monoclinic BaCa2PbCl8 (P2/m, #10) was studied in r2SCAN+rVV10, where its quadrupole coupling size (Ca) equals 1.63 MHz, its highest NQR line (Ca) equals 0.350 MHz, its field gradient Vzz (Pb) equals 7.07 ×10²¹ V/m² and its field gradient's asymmetry (Pb) equals 0.12.

Within r2SCAN, hexagonal La2Ni12Si7 (P-6, #174) is found to have a permittivity at 633 nm (ε1) of -0.83 and a permittivity at 633 nm (ε2) of 16.